Computed values

harmonic transition-state theory on r2SCAN+rVV10//rev-vdW-DF2 run on reaction Si2Cl6* → SiCl2SiCl3* + Cl* on Si-terminated PtSi(011) (axes b < a < c) precovered with 3.8 PF3 per nm², 1.58 nm² cell (remark: the same calculation in rev-vdW-DF2 missed its lab check on clean surfaces' barriers; the layer has a lower arrangement that the search missed; the surface itself rearranges; DFT didn't follow the whole path; may be too fast, as any rise to the separated fragments isn't counted) finished: base-10 logarithm of the forward reaction rate constant in s⁻¹ at 200 °C = 3.8, base-10 logarithm of the forward reaction rate constant in s⁻¹ at 300 °C = 5.1, base-10 logarithm of the forward reaction rate constant in s⁻¹ at 400 °C = 6.0, log10 of the probability of reaction per impinging gas molecule at 300 °C, provided the layer does not block it = -7.4
harmonic transition-state theory on optB88-vdW//rev-vdW-DF2 run on reaction Ni(Me-amd)2* → Ni(Me-amd)* + Me-amd* on Al/Ni-terminated NiAl(110) precovered with 4.9 CN per nm², 1.64 nm² cell, Me-amd: N,N'-dimethylacetamidinate (remark: the same calculation in rev-vdW-DF2 missed its lab check on clean surfaces' barriers; the saddle has no imaginary mode on a rigid slab; the barrier may be too low, as DFT didn't follow the whole path) finished: base-10 logarithm of the forward reaction rate constant in s⁻¹ at 200 °C = 5.8, base-10 logarithm of the forward reaction rate constant in s⁻¹ at 300 °C = 7.1, base-10 logarithm of the forward reaction rate constant in s⁻¹ at 400 °C = 7.9, log10 of the probability of reaction per impinging gas molecule at 300 °C, provided the layer does not block it = 0.0
harmonic transition-state theory on RPBE//rev-vdW-DF2 run on SiH₃CH₃* ⟶ CH₃* + SiH₃* on Co/Si-terminated CoSi(100) with a CO areal density of 3.4 per nm², 1.17 nm² cell finished: base-10 logarithm of the forward reaction rate constant in s⁻¹ at 200 °C = 0.3, base-10 logarithm of the forward reaction rate constant in s⁻¹ at 300 °C = 2.5, base-10 logarithm of the forward reaction rate constant in s⁻¹ at 400 °C = 4.1, log10 of the reverse reaction rate per site in s⁻¹ at unit coverages and 300 °C = 3.3, log10 of the probability of reaction per impinging gas molecule at 300 °C, provided the layer does not block it = -9.2
harmonic transition-state theory on r2SCAN+rVV10//rev-vdW-DF2 run on the reaction SiH3N(CH3)2* → SiH2N(CH3)2* + H* on Si-terminated tetragonal WSi2(112) precovered with 18.5 W per nm², 1.24 nm² cell (remark: the same calculation in rev-vdW-DF2 missed its lab check on clean surfaces' barriers; a pose with a barely broken bond is lower; an adsorbed state may be short-lived; it may split as it lands; the saddle has no imaginary mode on a rigid slab; the layer is metastable; may be too fast, as any rise to the separated fragments isn't counted) finished: base-10 logarithm of the forward reaction rate constant in s⁻¹ at 200 °C = 11.3, base-10 logarithm of the forward reaction rate constant in s⁻¹ at 300 °C = 11.6, base-10 logarithm of the forward reaction rate constant in s⁻¹ at 400 °C = 11.8
harmonic transition-state theory on optB88-vdW//rev-vdW-DF2 run on Al(CH₃)₂Cl* → Al(CH₃)Cl* + CH₃* step on a mixed Al/Sc-terminated Al₃Sc(111) slab carrying 7.7 co-adsorbed Br per nm², 1.16 nm² cell (remark: the same calculation in rev-vdW-DF2 missed its lab check on clean surfaces' barriers; may be too fast, as any rise to the separated fragments isn't counted) finished: base-10 logarithm of the forward reaction rate constant in s⁻¹ at 200 °C = -10.7, base-10 logarithm of the forward reaction rate constant in s⁻¹ at 300 °C = -7.1, base-10 logarithm of the forward reaction rate constant in s⁻¹ at 400 °C = -4.5, log10 of the probability of reaction per impinging gas molecule at 300 °C, provided the layer does not block it = -18.7
harmonic transition-state theory on optB88-vdW//rev-vdW-DF2 run on surface reaction CH₃C(CH₃)O_ads → CH₃C(CH₂)O_ads + H_ads on single-crystal W(110) (remark: the same calculation in rev-vdW-DF2 missed its lab check on barriers) finished: base-10 logarithm of the forward reaction rate constant in s⁻¹ at 200 °C = 8.0, base-10 logarithm of the forward reaction rate constant in s⁻¹ at 300 °C = 8.8, base-10 logarithm of the forward reaction rate constant in s⁻¹ at 400 °C = 9.5, log10 of the reverse reaction rate per site in s⁻¹ at unit coverages and 300 °C = 3.1, log10 of the reactive sticking coefficient at 300 °C = 0.0
harmonic transition-state theory on r2SCAN+rVV10//rev-vdW-DF2 run on CH₃CH₂OH* → CH₂CH₂OH* + H* on Ru(0001) precovered with 11.8 F/nm², 1.02 nm² cell (remark: the same calculation in rev-vdW-DF2 missed its lab check on clean surfaces' barriers; the barrier may be too high, as the path starts above the reactants' lowest state) finished: base-10 logarithm of the forward reaction rate constant in s⁻¹ at 200 °C = -3.7, base-10 logarithm of the forward reaction rate constant in s⁻¹ at 300 °C = -1.1, base-10 logarithm of the forward reaction rate constant in s⁻¹ at 400 °C = 0.8, log10 of the reverse reaction rate per site in s⁻¹ at unit coverages and 300 °C = 12.0
harmonic transition-state theory on RPBE//rev-vdW-DF2 run on CH₂CHCH* → CH₂CH* + CH* on N/Ti-terminated TiN(100) finished: base-10 logarithm of the forward reaction rate constant in s⁻¹ at 200 °C = -7.2, base-10 logarithm of the forward reaction rate constant in s⁻¹ at 300 °C = -3.8, base-10 logarithm of the forward reaction rate constant in s⁻¹ at 400 °C = -1.3, log10 of the reverse reaction rate per site in s⁻¹ at unit coverages and 300 °C = 6.6
harmonic transition-state theory on RPBE//rev-vdW-DF2 run on elementary step SiH₃N(CH₃)₂* → SiH₂N(CH₃)₂* + H* on the Si termination of CoSi₂(111) at 9.0 nm⁻² Cl precoverage, 1.12 nm² cell (remark: the surface itself rearranges; the layer rearranges into a higher form than its reference, and a lower one may exist; may include a further rebuilding of the surface; may be too fast, as any rise to the separated fragments isn't counted; the reactant is unbound in this method, so this means little) finished: base-10 logarithm of the forward reaction rate constant in s⁻¹ at 200 °C = -8.9, base-10 logarithm of the forward reaction rate constant in s⁻¹ at 300 °C = -5.3, base-10 logarithm of the forward reaction rate constant in s⁻¹ at 400 °C = -2.8
harmonic transition-state theory on rev-vdW-DF2 run on the reaction HCHO* → HCO* + H* on Rh(111) precovered with 3.0 PF3 per nm², 1.01 nm² cell (remark: this method missed its lab check on clean surfaces' barriers) finished: base-10 logarithm of the forward reaction rate constant in s⁻¹ at 200 °C = 12.8, base-10 logarithm of the forward reaction rate constant in s⁻¹ at 300 °C = 12.9, base-10 logarithm of the forward reaction rate constant in s⁻¹ at 400 °C = 12.9, log10 of the reverse reaction rate per site in s⁻¹ at unit coverages and 300 °C = 7.1
harmonic transition-state theory on r2SCAN+rVV10//rev-vdW-DF2 run on reaction Cu(hfac)2* + H* → Cu(hfac)* + Hhfac* on Al-terminated θ-CuAl2(001) precovered with 10.9 H per nm², 1.83 nm² cell, Hhfac: hexafluoroacetylacetone (enol), hfac: hexafluoroacetylacetonate (remark: the same calculation in rev-vdW-DF2 missed its lab check on clean surfaces' barriers; the surface itself rearranges; the layer rearranges into a higher form than its reference, and a lower one may exist; it may split as it lands; only an estimate, as no saddle converged; may be too fast, as any rise to the separated fragments isn't counted) finished: log10 of the forward rate coefficient in s⁻¹ per surface site at 200 °C, for unit coverages of the reactants = 6.8, log10 of the forward rate coefficient in s⁻¹ per surface site at 300 °C, for unit coverages of the reactants = 7.9, log10 of the forward rate coefficient in s⁻¹ per surface site at 400 °C, for unit coverages of the reactants = 8.6
harmonic transition-state theory on rev-vdW-DF2 run on MoCl₄* → MoCl₃* + Cl* on Mo(321) precovered with 10.8 O/nm², 1.11 nm² cell (remark: this method missed its lab check on clean surfaces' barriers; the layer rearranges into a higher form than its reference, and a lower one may exist; it may split as it lands; may be too fast, as any rise to the separated fragments isn't counted) finished: base-10 logarithm of the forward reaction rate constant in s⁻¹ at 200 °C = 8.9, base-10 logarithm of the forward reaction rate constant in s⁻¹ at 300 °C = 9.6, base-10 logarithm of the forward reaction rate constant in s⁻¹ at 400 °C = 10.1
harmonic transition-state theory on rev-vdW-DF2 run on reaction Ti(CH3)* + H* → Ti* + CH4* on Si/Ti-terminated C54-TiSi2(131) (axes a < b < c) (remark: this method missed its lab check on barriers; the saddle is only one stage's, and another may be higher; DFT didn't follow the whole path) finished: log10 of the forward rate coefficient in s⁻¹ per surface site at 200 °C, for unit coverages of the reactants = 4.1, log10 of the forward rate coefficient in s⁻¹ per surface site at 300 °C, for unit coverages of the reactants = 5.7, log10 of the forward rate coefficient in s⁻¹ per surface site at 400 °C, for unit coverages of the reactants = 6.9, log10 of the reverse reaction rate per site in s⁻¹ at unit coverages and 300 °C = 6.9
harmonic transition-state theory on RPBE//rev-vdW-DF2 run on the reaction Ni(CH2CHCH2)(Cp)* + H* → Ni(Cp)* + CH3CHCH2* on Ni-terminated δ-Ni2Si(100) (axes b < a < c) precovered with 7.6 H per nm², 1.05 nm² cell (remark: the layer rearranges into a higher form than its reference, and a lower one may exist; an adsorbate's ring lies on the surface, and has nearly left its metal; the barrier may be too low, as DFT didn't follow the whole path; DFT didn't follow the whole path; may be too fast, as any rise to the separated fragments isn't counted) finished: log10 of the forward rate coefficient in s⁻¹ per surface site at 200 °C, for unit coverages of the reactants = 5.1, log10 of the forward rate coefficient in s⁻¹ per surface site at 300 °C, for unit coverages of the reactants = 6.4, log10 of the forward rate coefficient in s⁻¹ per surface site at 400 °C, for unit coverages of the reactants = 7.4
harmonic transition-state theory on optB88-vdW//rev-vdW-DF2 run on the reaction SiH2Cl2* → SiH2Cl* + Cl* on Si-terminated NiSi2(111) precovered with 5.2 CH2CHCH2 per nm², 1.15 nm² cell (remark: the same calculation in rev-vdW-DF2 missed its lab check on clean surfaces' barriers; the surface itself rearranges; the layer has a lower arrangement that the search missed; the layer rearranges into a higher form than its reference, and a lower one may exist; the search may have missed a lower arrangement of the layer; the barrier may be too low, as DFT didn't follow the whole path) finished: base-10 logarithm of the forward reaction rate constant in s⁻¹ at 200 °C = -4.6, base-10 logarithm of the forward reaction rate constant in s⁻¹ at 300 °C = -1.5, base-10 logarithm of the forward reaction rate constant in s⁻¹ at 400 °C = 0.7, log10 of the reverse reaction rate per site in s⁻¹ at unit coverages and 300 °C = -2.9
harmonic transition-state theory on optB88-vdW//rev-vdW-DF2 run on decomposition of *CH₃OH to *CH₃ and *OH on CO-modified Ir(111) (CO coverage 3.9 nm⁻²), 1.03 nm² cell (remark: the same calculation in rev-vdW-DF2 missed its lab check on clean surfaces' barriers) finished: base-10 logarithm of the forward reaction rate constant in s⁻¹ at 200 °C = -6.8, base-10 logarithm of the forward reaction rate constant in s⁻¹ at 300 °C = -3.3, base-10 logarithm of the forward reaction rate constant in s⁻¹ at 400 °C = -0.8, log10 of the reverse reaction rate per site in s⁻¹ at unit coverages and 300 °C = -2.6, log10 of the probability of reaction per impinging gas molecule at 300 °C, provided the layer does not block it = -14.9